When an Al atom occupying a Si lattice site in CGe3Si4 in P-43m (1 of 16 replaced) is calculated with DFT (PBE), the lattice parameter a is 5.308 Å, the mean separation between the doped site and its nearest neighbour (NN) is 2.083 Å and the change in average atomic volume is 0.515 %.